Simulation summary

According to HSE06@PBE, a two-dimensional crystal of germanium disulphide (ΔL/L_0 = +3% along the in-plane direction orthogonal to a shortest lattice vector, other dimensions clamped) has an electron affinity of 4.07 eV.
At the DFT-LDA level, a sheet of PbZnSe2 (+4.5% biaxial strain in its plane) (remark: doubtful) shows an electron affinity of 6.06 eV.
According to MS2, a sheet of Sc2SeTe2 has an electron affinity of 4.68 eV.
At the HSE06@PBE level, a sheet of InGaSe2 (+2% uniaxial strain along a shortest lattice vector) (remark: doubtful) shows an electron affinity of 4.17 eV.
According to PBE0@PBE, a two-dimensional crystal of Hf2SSe3 (uniaxial strain ε_xx = +1.6%, x ∥ shortest lattice vector) has an electron affinity of 4.38 eV.
At the SCAN level, a two-dimensional crystal of tungsten molybdenum selenide WMoSe4 shows an electron affinity of 3.85 eV.
According to DFT (PBE), a two-dimensional crystal of germanium(II) selenide has an electron affinity of 3.41 eV.
At the PW91 level, a sheet of AsSbSeTe2 (remark: doubtful) shows an electron affinity of 5.01 eV.
At the HSE06@PBE level, a two-dimensional crystal of SSeSn (ΔL/L_0 = +2.25% along the in-plane direction orthogonal to a shortest lattice vector, other dimensions clamped) shows an electron affinity of 5.24 eV.
According to DFT (PBE), a two-dimensional crystal of vanadium(IV) sulfide (biaxial in-plane strain ε = +1%) has an electron affinity of 5.88 eV.
At the PBE+D3 level, a two-dimensional crystal of magnesium lead oxide MgPbO2 (biaxial in-plane strain ε = +1.5%) (remark: doubtful) shows an electron affinity of 1.56 eV.
At the PBE+D3 level, a two-dimensional crystal of Sb2SeTe2 (biaxial in-plane strain ε = -1.5%) (remark: doubtful) shows an electron affinity of 4.47 eV.
According to DFT (PBE), a two-dimensional crystal of niobium tungsten rhenium sulfide NbWReS6 has an electron affinity of 4.43 eV.
At the DFT (PBE) level, a two-dimensional crystal of tin platinum sulfide SnPtS4 (biaxial in-plane strain ε = +3.6%) shows an electron affinity of 4.89 eV.
According to rev-vdW-DF2, a two-dimensional crystal of silicon monophosphide has an electron affinity of 4.07 eV.
At the r2SCAN meta-GGA level, a two-dimensional crystal of MoS3SeW (uniaxial ΔL/L_0 = -0.8% along the in-plane direction orthogonal to a shortest lattice vector) (remark: doubtful) shows an electron affinity of 4.25 eV.
According to DFT (PBE), a two-dimensional crystal of H2O2Zn (biaxial in-plane strain ε = +2%) has an electron affinity of 1.61 eV.
According to HSE06 hybrid DFT, a two-dimensional crystal of BiGeSbTe4 (biaxial in-plane strain ε = +2%) (remark: doubtful) has an electron affinity of 4.67 eV.
At the DFT (PBE) level, a two-dimensional crystal of Hf3S4Se2 (uniaxial ΔL/L_0 = -1% along the in-plane direction orthogonal to a shortest lattice vector) shows an electron affinity of 5.04 eV.
At the HSE03 level, a two-dimensional crystal of magnesium cadmium bromide MgCdBr4 shows an electron affinity of 3.29 eV.
At the HSE06 hybrid DFT level, a sheet of SnS2 shows an electron affinity of 5.05 eV.
According to HSE06 hybrid DFT, a sheet of GeGaSbTe4 (remark: doubtful) has an electron affinity of 4.97 eV.
At the r2SCAN+D3(BJ)-ATM+SOC level, a sheet of CaHI shows an electron affinity of 2.46 eV.
According to PBE+D3(BJ), a sheet of BeSiCSe (remark: doubtful) has an electron affinity of 3.93 eV.